Simulation summary

Compound & Symmetry & Case & Functional & Remark & ²⁷Al isotropic hyperfine coupling constant [MHz] & b(²⁷Al) = (A∥ − A_iso)/2 [MHz] \\
\hline
wurtzite AlN & P63mc & Pd on Al's site, charge +2, spin 1/2, about Cs symmetry, nucleus: Al with 4 N at 1.87 to 1.96 Å, 3.21 Å from the atom with the most spin, mean of 2 alike & DFT-HSE06 & the isotropic part lacks core polarization & 4.09 & 0.64 \\